Calculated properties

At the r2SCAN+rVV10 level, a short-circuited thin-film capacitor of (001)-oriented P4mm PbTiO3 contacted by the RuO2 planes of two SrRuO3(001) electrodes (17 cation planes thick, ending in PbO, cubic perovskite SrRuO3 strained to fit the film, abrupt single-domain model, with Ca in place of all the outermost cations at its top interface, polarized toward the top interface, at the interface that the polarization points away from) (remark: not checked against measurements) shows an interface distance d from the film's terminal cations to the electrode's first atomic layer of 2.30 Å, an intralayer buckling of the electrode's 1st layer of 0.11 Å, a net charge of the nearer electrode half by Bader partitioning, normalised to interface area of 0.05 e/nm², a mean QTAIM charge of the outermost O atoms in the film of -1.10 e and a maximum vertical offset Δz of the film's O from its outermost cations (positive toward the electrode) of 0.28 Å.
At the r2SCAN+rVV10 level, a metal–ferroelectric–metal stack (P4mm KNbO3 (001) film, VN (001) electrodes, short-circuited) (17 cation planes thick, ending in KO, rock-salt VN strained to fit the film, started as one domain, polarity named as it started, at the interface that the polarization points away from) (remark: not checked against measurements; the film split into two opposed domains, so its polarization and field are only means) shows an interface distance d from the film's terminal cations to the electrode's first atomic layer of 2.66 Å, an intralayer buckling of the electrode's 1st layer of 0.80 Å, a net charge of the nearer electrode half by Bader partitioning, normalised to interface area of 2.68 e/nm², a mean QTAIM charge of the outermost O atoms in the film of -1.08 e and a maximum vertical offset Δz of the film's O from its outermost cations (positive toward the electrode) of 0.50 Å.
At the r2SCAN+rVV10 level, a shorted capacitor of tetragonal (P4mm) BaTiO3 (001) on SrO-ended SrRuO3(001) and under Ir(001) (17 cation planes thick, ending in TiO2, cubic perovskite SrRuO3 and fcc Ir strained to fit the film, abrupt single-domain model, polarized away from the top interface, reached by spontaneous reversal from the opposite polarity, at the interface that the polarization points toward) (remark: not checked against measurements) shows an interface distance d from the film's terminal cations to the electrode's first atomic layer of 1.87 Å, an intralayer buckling of the electrode's 1st layer of 0.12 Å, a net charge of the nearer electrode half by Bader partitioning, normalised to interface area of 0.47 e/nm², a mean QTAIM charge of the outermost O atoms in the film of -1.32 e and a maximum vertical offset Δz of the film's O from its outermost cations (positive toward the electrode) of -0.09 Å.